DFT results

a-InGaZnO (In:Ga:Zn = 2:1:1), O atom (of a hydroxyl; neighbours Ga at 2.02 Å (which has 3 O), In at 2.19 Å (5 O), In at 2.29 Å (7 O); H at 1.043 Å; 1.04 Å from the defect) at interstitial H (charge -1; as a hydroxyl; nearest metals Ga at 2.4 Å, In at 2.7 Å, In at 2.7 Å, In at 2.8 Å and In at 2.8 Å); r2SCAN (remark: not checked against measurements; a learned potential made the glass; metals trap two of the electrons, and in HSE06 such forms are almost never as stable as charge +1; without the cell's charged background, about 0.2 eV higher per unit of positive charge; with the core hole its sign may differ); initial-state O 1s binding-energy shift (relative to its element's mean in the defect-free film): 0.29 eV; initial-state O 1s binding-energy shift (relative to the same atom without the defect): 0.56 eV